First-principles data

compound; system; method; remark; Bader charge of O (ground state) [e]
F-terminated m-HfO2(-111) (18.3 F nm⁻²); O atom (bonded to O, and to Hf of the surface) of intact adsorbed O3, coverage 0.76 × 10¹⁴ cm⁻²; r2SCAN on r2SCAN+rVV10 geometries; the surface is metastable, as it has a lower form; -0.17